DFT results

1. trigonal NiIrSn₂ (P-3m1): r2SCAN elastic constant C11 184 GPa, elastic constant C12 120 GPa, elastic constant C13 99.8 GPa, elastic constant C33 260 GPa, elastic constant C44 84.7 GPa, elastic constant C14 2.3 GPa
2. rhombohedral CuAu₆In₃ (R-3): r2SCAN DOS(EF) 0.31 per eV per atom